Simulation summary

We ran DD-RSH-CAM on niobium substituting for hafnium in m-hafnia (remark: this method missed its lab check) and found that its highest stable charge is 1 e.
When gallium substituting for tellurium in alpha-tellurium dioxide is calculated with r²SCAN with HSE06 band edges (remark: a further charge may be stable), the highest stable charge is -1 e.
We ran r²SCAN with HSE06 band edges on phosphorus substituting for yttrium in YAl3N4 [Cm] (ordered alloy) (remark: a further charge may be stable) and found that its highest stable charge is 2 e and its lowest stable charge is 0.00 e.
We ran DD-RSH-CAM on chromium on a lattice site in germanium (remark: a further charge may be stable; this method missed its lab check) and found that its highest stable charge is 0.00 e.